Calculated properties

Crystal & Space group & Case & Theory & Remark & Result \\
\hline
monoclinic MoO$_6$Sr$_3$ & C2/m & positive charge carriers (holes) & HSE06 + SOC & - & absolute Seebeck coefficient S(T = 600 K) at doping level N = 1e+18 cm⁻³ 800 μV/K; absolute Seebeck coefficient S(T = 600 K) at doping level N = 1e+19 cm⁻³ 601 μV/K; absolute Seebeck coefficient S(T = 600 K) at doping level N = 1e+20 cm⁻³ 406 μV/K; absolute Seebeck coefficient S(T = 600 K) at doping level N = 1e+21 cm⁻³ 225 μV/K \\
trigonal Au$_3$CsSe$_2$ & P$\bar{3}$m1 & positive charge carriers (holes) & r²SCAN + SOC & - & absolute Seebeck coefficient S(T = 600 K) at doping level N = 1e+18 cm⁻³ 581 μV/K; absolute Seebeck coefficient S(T = 600 K) at doping level N = 1e+19 cm⁻³ 385 μV/K; absolute Seebeck coefficient S(T = 600 K) at doping level N = 1e+20 cm⁻³ 204 μV/K; absolute Seebeck coefficient S(T = 600 K) at doping level N = 1e+21 cm⁻³ 72 μV/K \\
orthorhombic lanthanum polyphosphate & C222$_1$ & electrons in the conduction band & r²SCAN + SOC & The electrons are so heavy that they may hop rather than move in bands, which the calculation assumes & absolute Seebeck coefficient S(T = 600 K) at doping level N = 1e+18 cm⁻³ -814 μV/K; absolute Seebeck coefficient S(T = 600 K) at doping level N = 1e+19 cm⁻³ -615 μV/K; absolute Seebeck coefficient S(T = 600 K) at doping level N = 1e+20 cm⁻³ -417 μV/K; absolute Seebeck coefficient S(T = 600 K) at doping level N = 1e+21 cm⁻³ -215 μV/K \\
cubic O$_8$Sr$_6$Zr & Fm$\bar{3}$m & electrons in the conduction band & HSE06 + SOC & - & absolute Seebeck coefficient S(T = 600 K) at doping level N = 1e+18 cm⁻³ -580 μV/K; absolute Seebeck coefficient S(T = 600 K) at doping level N = 1e+19 cm⁻³ -386 μV/K; absolute Seebeck coefficient S(T = 600 K) at doping level N = 1e+20 cm⁻³ -222 μV/K; absolute Seebeck coefficient S(T = 600 K) at doping level N = 1e+21 cm⁻³ -98 μV/K \\
tetragonal ordered BaZr$_{0.25}$Ti$_{0.75}$O$_3$ & I4mm & electrons in the conduction band & r²SCAN + SOC & - & absolute Seebeck coefficient S(T = 600 K) at doping level N = 1e+18 cm⁻³ -625 μV/K; absolute Seebeck coefficient S(T = 600 K) at doping level N = 1e+19 cm⁻³ -428 μV/K; absolute Seebeck coefficient S(T = 600 K) at doping level N = 1e+20 cm⁻³ -239 μV/K; absolute Seebeck coefficient S(T = 600 K) at doping level N = 1e+21 cm⁻³ -104 μV/K \\
rhombohedral silver(I) orthoborate & R$\bar{3}$c & electrons in the conduction band & HSE06 + SOC & - & absolute Seebeck coefficient S(T = 600 K) at doping level N = 1e+18 cm⁻³ -515 μV/K; absolute Seebeck coefficient S(T = 600 K) at doping level N = 1e+19 cm⁻³ -318 μV/K; absolute Seebeck coefficient S(T = 600 K) at doping level N = 1e+20 cm⁻³ -140 μV/K \\
triclinic AsIn$_2$O$_5$ & P$\bar{1}$ & electrons in the conduction band & r²SCAN + SOC & - & absolute Seebeck coefficient S(T = 600 K) at doping level N = 1e+18 cm⁻³ -577 μV/K; absolute Seebeck coefficient S(T = 600 K) at doping level N = 1e+19 cm⁻³ -379 μV/K; absolute Seebeck coefficient S(T = 600 K) at doping level N = 1e+20 cm⁻³ -190 μV/K; absolute Seebeck coefficient S(T = 600 K) at doping level N = 1e+21 cm⁻³ -52 μV/K \\
monoclinic In$_2$O$_7$Ti$_2$ & C2/m & positive charge carriers (holes) & r²SCAN + SOC & - & absolute Seebeck coefficient S(T = 600 K) at doping level N = 1e+18 cm⁻³ 827 μV/K; absolute Seebeck coefficient S(T = 600 K) at doping level N = 1e+19 cm⁻³ 629 μV/K; absolute Seebeck coefficient S(T = 600 K) at doping level N = 1e+20 cm⁻³ 430 μV/K; absolute Seebeck coefficient S(T = 600 K) at doping level N = 1e+21 cm⁻³ 233 μV/K \\